First-principles data

Crystal	Symmetry	Case	Method	Remark	Result
(1 1 0) SnAuPd₄ surface	C2/m, No. 12	14.2 Å thin film	r²SCAN-L	doubtful: it includes the strain energy of another functional's geometry	γ_surf 1.35 J/m2
TaNbFe2B2	Amm2	-	LDA	-	DOS within ~0.4 eV of E_F 0.443 states/eV per atom; degree of spin polarisation around E_F -12.49 %; maximum site-projected spin moment 2.132 Bohr magnetons
(10-10) AuPd₂Ba surface	R-3m, No. 166	5.3 Å thin film	optB88-vdW	doubtful	E_vac − E_F 3.62 eV
GaAlFe₂La₄C₂	I4/mmm, No. 139	-	LDA+SOC	doubtful: it includes the strain energy of another functional's geometry	energy of mixing ΔE_mix (reference states: La₂FeGaC and La₂FeAlC, both in space group P4/mmm) 1.428 meV per atom